Calculated properties

| formula | case | theory | remark | result |
|---|---|---|---|---|
| free-standing (011) slab of nonpolar orthorhombic (Pbcn) Hf₀.₅Zr₀.₅O₂ with 8 cation layers | orientation given in the axes of a 4.9 × 5.7 × 5.2 Å cell, Hf planes alternating with Zr planes, 2 H₂O per surface, in-plane cell area 38 Å² | r²SCAN+rVV10 | not checked against measurements; it may have no barrier to the lower form; sensitive to the arrangement of H; only metastable | Δd_1,2/d_bulk (cation layers counted from the higher-vacuum-level face) -5.9 %; Δd_2,3/d_bulk (cation layers counted from the higher-vacuum-level face) 0.2 %; Δd_3,4/d_bulk (cation layers counted from the higher-vacuum-level face) 0.8 %; Δd_4,5/d_bulk (cation layers counted from the higher-vacuum-level face) -1.4 %; Δd_5,6/d_bulk (cation layers counted from the higher-vacuum-level face) 0.1 %; Δd_6,7/d_bulk (cation layers counted from the higher-vacuum-level face) -0.7 % |
| free-standing (011) slab of nonpolar orthorhombic (Pbcn) HfO₂ with 3 cation layers | clean slab, indexed to a 4.9 × 5.7 × 5.2 Å bulk cell | r²SCAN+rVV10 | this method missed its lab check; it may have no barrier to the lower form; only metastable | Δd_1,2/d_bulk (cation layers counted from the higher-vacuum-level face) -10.2 %; Δd_2,3/d_bulk (cation layers counted from the higher-vacuum-level face) -7.7 % |